Computed values

Q: What does PET-MAD-S 1.6 (machine-learned potential) give for Sc2AgZn in P4/mmm?
A: The shear modulus (Hill average) is 38.32 GPa, the Young's modulus (Hill average) is 98.52 GPa, the elastic constant C11 is 110.8 GPa, the elastic constant C12 is 59.53 GPa, the elastic constant C13 is 60.49 GPa and the elastic constant C33 is 107.0 GPa.

Q: What does PET-MAD-S 1.6 (machine-learned potential) give for BaSr2Pb3SeS5 in Cm?
A: The shear modulus (Hill average) is 28.94 GPa, the Young's modulus (Hill average) is 72.51 GPa, the highest zone-centre vibration of the computed cell is 231.1 cm⁻¹, the energy of mixing from BaSr2Pb3S6 and BaSr2Pb3Se6 in the C2/m structure is 3.511 meV/atom, the Poisson's ratio (Hill average) is 0.253 and the longitudinal speed of sound in a polycrystal is 3.930 km/s.

Task: estimate the DFT-PBEsol result for Sc2SSe2 in Immm.
Answer: shear modulus (Hill average) 36.44 GPa, Young's modulus (Hill average) 89.51 GPa, Poisson's ratio (Hill average) 0.228, longitudinal speed of sound in a polycrystal 4.970 km/s and transverse speed of sound in a polycrystal 2.949 km/s

Task: estimate the PET-OMat-S (machine-learned potential) result for CaCu2 in Imma.
Answer: shear modulus (Hill average) 25.34 GPa, Young's modulus (Hill average) 66.27 GPa, Poisson's ratio (Hill average) 0.307, longitudinal speed of sound in a polycrystal 4.274 km/s, transverse speed of sound in a polycrystal 2.254 km/s and elastic Debye temperature 283.4 K

Task: estimate the PET-OMAD-S (machine-learned potential) result for Lu2YAlO6 in R-3.
Answer: shear modulus (Hill average) 66.86 GPa, Young's modulus (Hill average) 172.0 GPa, elastic constant C11 279.6 GPa, elastic constant C12 127.4 GPa, elastic constant C13 64.80 GPa and elastic constant C33 181.9 GPa

Task: estimate the SevenNet-0 (machine-learned potential) result for YCd2BiO6 in R3.
Answer: shear modulus (Hill average) 46.12 GPa, Young's modulus (Hill average) 123.1 GPa, elastic constant C11 204.1 GPa, elastic constant C12 111.9 GPa, elastic constant C13 90.53 GPa and elastic constant C33 146.1 GPa

Task: estimate the MACE-MPA-0 (machine-learned potential) result for ScAuTe2 in R3m.
Answer: shear modulus (Hill average) 14.84 GPa, Young's modulus (Hill average) 40.56 GPa, elastic constant C11 64.89 GPa, elastic constant C12 33.25 GPa, elastic constant C13 43.71 GPa and elastic constant C33 100.2 GPa

Q: What does PET-MAD-S 1.6 (machine-learned potential) give for NbRuPtPd in Pmmm?
A: The shear modulus (Hill average) is 114.2 GPa, the Young's modulus (Hill average) is 291.0 GPa, the Poisson's ratio (Hill average) is 0.274, the longitudinal speed of sound in a polycrystal is 5.185 km/s, the transverse speed of sound in a polycrystal is 2.891 km/s and the elastic Debye temperature is 388.1 K.

Q: What does PET-MAD-S 1.6 (machine-learned potential) give for V5Ga in Cmmm?
A: The shear modulus (Hill average) is 54.64 GPa, the Young's modulus (Hill average) is 147.3 GPa, the Poisson's ratio (Hill average) is 0.348, the longitudinal speed of sound in a polycrystal is 5.928 km/s, the transverse speed of sound in a polycrystal is 2.865 km/s and the elastic Debye temperature is 402.7 K.

Q: What does PET-OMat-S (machine-learned potential) give for TaIrAl in I4mm?
A: The shear modulus (Hill average) is 92.29 GPa, the Young's modulus (Hill average) is 240.1 GPa, the elastic constant C11 is 356.8 GPa, the elastic constant C12 is 106.0 GPa, the elastic constant C13 is 165.8 GPa and the elastic constant C33 is 232.7 GPa.

Task: estimate the PET-OMAD-S (machine-learned potential) result for YAgS2 in C2/m.
Answer: shear modulus (Hill average) 19.44 GPa, Young's modulus (Hill average) 52.05 GPa, Poisson's ratio (Hill average) 0.339, longitudinal speed of sound in a polycrystal 4.058 km/s, transverse speed of sound in a polycrystal 2.004 km/s and elastic Debye temperature 237.7 K

Task: estimate the PET-MAD-S 1.6 (machine-learned potential) result for SrPbF4 in R-3m.
Answer: shear modulus (Hill average) 29.91 GPa, Young's modulus (Hill average) 79.12 GPa, elastic constant C11 115.1 GPa, elastic constant C12 54.07 GPa, elastic constant C13 54.74 GPa and elastic constant C33 111.4 GPa

Task: estimate the PET-MAD-S 1.6 (machine-learned potential) result for Ta2W2Mo in C2/m.
Answer: shear modulus (Hill average) 84.88 GPa, Young's modulus (Hill average) 221.7 GPa, Poisson's ratio (Hill average) 0.306, longitudinal speed of sound in a polycrystal 4.291 km/s, transverse speed of sound in a polycrystal 2.268 km/s and elastic Debye temperature 295.8 K

Q: What does MACE-MPA-0 (machine-learned potential) give for ScInN2 in C2/m?
A: The shear modulus (Hill average) is 104.6 GPa, the Young's modulus (Hill average) is 260.9 GPa, the Poisson's ratio (Hill average) is 0.247, the longitudinal speed of sound in a polycrystal is 6.983 km/s, the transverse speed of sound in a polycrystal is 4.047 km/s and the elastic Debye temperature is 580.8 K.

Q: What does SevenNet-0 (machine-learned potential) give for TiWPtAl3 in Amm2?
A: The shear modulus (Hill average) is 26.02 GPa, the Young's modulus (Hill average) is 73.91 GPa, the Poisson's ratio (Hill average) is 0.420, the longitudinal speed of sound in a polycrystal is 4.537 km/s, the transverse speed of sound in a polycrystal is 1.684 km/s and the elastic Debye temperature is 229.2 K.

Q: What does DFT-PBEsol give for Li3Zr3Pd2PtGa3 in Imm2?
A: The shear modulus (Hill average) is 66.10 GPa, the Young's modulus (Hill average) is 169.8 GPa, the highest zone-centre vibration of the computed cell is 409.1 cm⁻¹, the energy of mixing from LiZrPtGa and LiZrPdGa in the F-43m structure is 0.059 meV/atom, the Poisson's ratio (Hill average) is 0.284 and the longitudinal speed of sound in a polycrystal is 5.164 km/s.

Task: estimate the DFT-PBEsol result for La5YO9 in P3m1.
Answer: shear modulus (Hill average) 41.55 GPa, Young's modulus (Hill average) 112.4 GPa, elastic constant C11 215.8 GPa, elastic constant C12 136.7 GPa and elastic constant C13 88.65 GPa

Q: What does SevenNet-l3i5 (machine-learned potential) give for MgYPdCu in F-43m?
A: The shear modulus (Hill average) is 16.06 GPa, the Young's modulus (Hill average) is 45.05 GPa, the elastic constant C11 is 98.87 GPa, the elastic constant C12 is 66.29 GPa, the elastic constant C44 is 15.90 GPa and the Poisson's ratio (Hill average) is 0.403.

Q: What does SevenNet-0 (machine-learned potential) give for Ta2CoP in Amm2 (remark: doubtful: it relaxed to a cell whose proportions differ from the given one's by over 8%)?
A: The shear modulus (Hill average) is 41.97 GPa, the Young's modulus (Hill average) is 118.2 GPa, the Poisson's ratio (Hill average) is 0.408, the longitudinal speed of sound in a polycrystal is 4.554 km/s, the transverse speed of sound in a polycrystal is 1.793 km/s and the elastic Debye temperature is 248.9 K.

Task: estimate the MACE-MPA-0 (machine-learned potential) result for Sr2Pd3 in Immm.
Answer: shear modulus (Hill average) 21.78 GPa, Young's modulus (Hill average) 57.64 GPa, Poisson's ratio (Hill average) 0.323, longitudinal speed of sound in a polycrystal 3.510 km/s, transverse speed of sound in a polycrystal 1.794 km/s and elastic Debye temperature 206.7 K

Task: estimate the SevenNet-l3i5 (machine-learned potential) result for HfV2C2 in Immm.
Answer: shear modulus (Hill average) 94.29 GPa, Young's modulus (Hill average) 247.1 GPa, Poisson's ratio (Hill average) 0.310, longitudinal speed of sound in a polycrystal 6.416 km/s, transverse speed of sound in a polycrystal 3.364 km/s and elastic Debye temperature 487.5 K

Task: estimate the PET-OMat-S+D3(BJ) (machine-learned potential) result for AgHg2AlTe4 in I-42m.
Answer: shear modulus (Hill average) 13.88 GPa, Young's modulus (Hill average) 37.60 GPa, elastic constant C11 55.04 GPa, elastic constant C12 37.77 GPa, elastic constant C13 38.20 GPa and elastic constant C33 50.74 GPa

Task: estimate the PET-MAD-S 1.6 (machine-learned potential) result for SnGe5N8 in F-43m.
Answer: shear modulus (Hill average) 141.1 GPa, Young's modulus (Hill average) 349.3 GPa, elastic constant C11 332.9 GPa, elastic constant C12 166.1 GPa, elastic constant C44 200.8 GPa and Poisson's ratio (Hill average) 0.237

Q: What does PET-MAD-S 1.6 (machine-learned potential) give for HfTi5N6 in P-6m2?
A: The shear modulus (Hill average) is 187.3 GPa, the Young's modulus (Hill average) is 451.2 GPa, the elastic constant C11 is 534.9 GPa, the elastic constant C12 is 124.0 GPa, the elastic constant C13 is 90.86 GPa and the elastic constant C33 is 608.6 GPa.